Formula & Symmetry & Functional & Remark & Directionally averaged hole effective mass (harmonic mean) [m₀] \\
\hline
scandium gallium aluminum oxide ScGa$_{2}$AlO$_{6}$ & R3, no. 146 & GGA-PBE & doubtful & 2.224 \\